{"formula": "a single Al adatom on Cu(110) under 3% of biaxial compression", "xc": "transition-state theory on r²SCAN+rVV10", "remark": "not checked against measurements; the adatom is metastable, as it's lower once it enters or rearranges the surface", "rate per path of hopping in the second easiest direction (25 °C) [s⁻¹]": 8.7e-09, "rate per path of hopping in the second easiest direction (100 °C) [s⁻¹]": 0.00014, "rate per path of hopping in the second easiest direction (250 °C) [s⁻¹]": 8.6, "rate per path of hopping in the second easiest direction (400 °C) [s⁻¹]": 3900}